Computed values

Crystal & Symmetry & Theory & Remark & Heat of formation [eV per atom] \\
\hline
In7AlP2As6 & Pm & DFT-r2SCAN & doubtful: it includes the strain energy of another functional's geometry & -0.4 \\
ordered Pt$_3$Si$_{0.5}$Ge$_{1.5}$ & C2/m, No. 12 & DFT-PBE & - & -0.5 \\
ordered BiSbSe$_{1.5}$Te$_{1.5}$ & C2/m, No. 12 & PBE+D3(BJ) & - & -0.2 \\
ordered BaZr$_{0.5}$Ti$_{0.5}$O$_3$ & P4/mmm, No. 123 & DFT-PBE & - & -3.2 \\
CdPbSeTe & R3m, No. 160 & DFT-PBE & - & -0.4 \\
MoZrS$_4$ & P$\bar{6}$m2, No. 187 & PBE+D3(BJ) & - & -1.1 \\
Nb2AsP & Cm & DFT-PBEsol & - & -0.9 \\
ordered Hf$_{0.25}$Ti$_{0.75}$Si$_{0.5}$Ge$_{0.5}$ & Pm, No. 6 & DFT-PBE & - & -0.7 \\
Rb2PtCl3Br3 & R3m & PET-OMAD-S (machine-learned potential) & - & -1.2 \\
AlGaScN$_3$ & P3m1, No. 156 & DFT-PBE & - & -1.1 \\
Hg$_7$Se$_2$Te$_5$ & Cm, No. 8 & DFT-r2SCAN & - & -0.2 \\
SnTiSr$_2$O$_6$ & P4/mmm, No. 123 & DFT-r2SCAN & - & -3.0 \\